| Compound | Symmetry | Functional | DOS within ~0.2 eV of EF [states/eV per atom] |
|---|---|---|---|
| PbCu3S2Se2 | Fmm2 | rMS-RPBEl | 0.529 |